DFT results

monoclinic SiTe in P21/c by r2SCAN+rVV10 → volume 29 Å³ per atom
(100) orthorhombic Ta3Co3GaSiAs surface in C2221, ISPIN = 1 by r²SCAN → surface energy 2.9 J/m²
triclinic MoZn4In7Sn4Sb15Br in P1 by r2SCANh → largest atomic moment 2.23 μB, magnetisation 0.03 T
rhombohedral Ta3HgC2S2 in R-3m by r²SCAN → density 10.62 g/cm³, energy above competing phases 58 meV/atom, cohesive energy 6.47 eV/atom, states at Fermi level 0.45 per eV per atom
(112) orthorhombic LaRu2SbN surface in Cmcm by r²SCAN → work function 3.7 eV
LiGa4As3Se2 in I-4m2 by r2SCAN+rVV10 → density 4.90 g/cm³, energy above competing phases 10 meV/atom, cohesive energy 3.50 eV/atom
tetragonal Cu2BeSiTe4 in I-42m by HSE → computed band gap 0.9 eV
orthorhombic RbLiHfS3 in Cmcm by HSE → computed band gap 2.5 eV
Ir2Cu3 in P-3m1 by r²SCAN → density 14.82 g/cm³, energy above competing phases 57 meV/atom, cohesive energy 5.13 eV/atom, states at Fermi level 0.62 per eV per atom
cubic Ba2BiScO6 in Fm-3m by the study of doping limits (r2SCAN, against HSE06's band edges) → p-type doping limit above the valence-band top 1.03 eV, n-type doping limit below the conduction-band bottom 0.82 eV
triclinic Zn3Be8GaTe12 in P1 by r2SCANh → computed band gap 1.0 eV
alpha-ThSi2-type LaGe2 by r²SCAN → computed band gap 0.0 eV [expt.: band gap = 0 eV (ThSi2 type (tI12), a metal, no gap)]